Simulation summary

With DFT (PBEsol), we obtain for neutral Vac<sub>Sb</sub> (site 1 of 3) in tetragonal Ir<sub>3</sub>MgSr<sub>2</sub>Sb<sub>4</sub> (space group P-4m2, No. 115) (30 atoms per supercell) a density of states within about 0.4 eV of the Fermi level of 0.560 states/eV per atom. With DFT (PBEsol), we obtain for a neutral Ni vacancy in NiAl12 (space group Im-3) (52-atom cell) a density of states within about 0.4 eV of the Fermi level of 0.400 states/eV per atom. With HISS, we obtain for Li<sub>Ga</sub> in tetragonal Ga<sub>2</sub>ZnMgSr (space group I-4m2, No. 119) (1/10 substitution) a density of states within about 0.4 eV of the Fermi level of 0.376 states/eV per atom. With r2SCAN+SOC, we obtain for Zn substituting for Al in PdAl (space group P213) (1 in 16) a density of states within about 0.4 eV of the Fermi level of 0.289 states/eV per atom. With mTASK, we obtain for a neutral Ta-on-Si antisite in TaNb2SiC4 (space group P3m1) (32-atom cell) a density of states within about 0.4 eV of the Fermi level of 0.334 states/eV per atom. Calculations on a neutral C-on-B antisite in YRhBC (space group P4/nmm) (32-atom cell) with rMS-RPBEl yield a density of states within about 0.4 eV of the Fermi level of 0.407 states/eV per atom. Calculations on Mn substituting for Pd in PdIn (space group Pm-3m) (1 in 16) with DFT (PBEsol) yield a density of states within about 0.4 eV of the Fermi level of 0.387 states/eV per atom, a spin polarisation near the Fermi level of -9.12 % and a largest spin moment on one atom of 3.036 μB. With DFT-LDA, we obtain for La<sub>Ba</sub> in tetragonal Al<sub>4</sub>Ga<sub>3</sub>Ba (space group P4/mmm, No. 123) (1/4 substitution) a density of states within about 0.4 eV of the Fermi level of 0.308 states/eV per atom. With TPSS, we obtain for a neutral Si-on-Au antisite in Pd2AuSi4 (space group R-3m) (28-atom cell) a density of states within about 0.4 eV of the Fermi level of 0.316 states/eV per atom. With DFT (PBEsol), we obtain for W<sub>Hf</sub> in tetragonal Ga<sub>2</sub>TiHf (space group P4/mmm, No. 123) (1/8 substitution) a density of states within about 0.4 eV of the Fermi level of 0.632 states/eV per atom. Calculations on neutral Ta<sub>V</sub> in orthorhombic AlVTa (space group Imma, No. 74) (36 atoms per supercell) with BLYP yield a density of states within about 0.4 eV of the Fermi level of 0.818 states/eV per atom. With DFT (PBEsol), we obtain for tetragonal NbZr<sub>5</sub>CN<sub>5</sub> (space group P4/mmm, No. 123) a density of states within about 0.4 eV of the Fermi level of 0.291 states/eV per atom. With DFT (PBEsol), we obtain for neutral Vac<sub>Mo</sub> in orthorhombic MoW<sub>2</sub>Ta (space group Imm2, No. 44) (36 atoms per supercell) a density of states within about 0.4 eV of the Fermi level of 0.533 states/eV per atom. Calculations on SrAuSi (space group P-6m2) with TM (remark: doubtful) yield a density of states within about 0.4 eV of the Fermi level of 0.526 states/eV per atom. Calculations on neutral Vac<sub>Al</sub> (next to 2 Al, 8 Cu and 1 Ni) in monoclinic Al<sub>4</sub>Cu<sub>5</sub>Ni (space group Cm, No. 8) (30 atoms per supercell) with r2SCAN meta-GGA yield a density of states within about 0.4 eV of the Fermi level of 0.327 states/eV per atom. Calculations on Zr<sub>Ca</sub> in monoclinic Sn<sub>3</sub>AlCa<sub>4</sub> (space group C2/c, No. 15) (1/16 substitution) with r2SCAN meta-GGA yield a density of states within about 0.4 eV of the Fermi level of 0.294 states/eV per atom.